We ran r2SCAN on r2SCAN+rVV10 geometries on an O atom (bonded to C, and to Hf of the surface) of intact adsorbed HCOOH on chlorinated monoclinic HfO$_2$($\bar{1}$11), with 2.3 terminal Cl and 6.9 bridging Cl per nm² (surface coverage 0.76 nm⁻²) and found that its initial-state Bader charge of O (no core hole) is -1.24 e, its final-state Bader charge of O, including the core-hole charge is -0.72 e and its adsorbate's uptake of Bader electrons in response to core ionisation (overstates the charge transfer) is 0.17.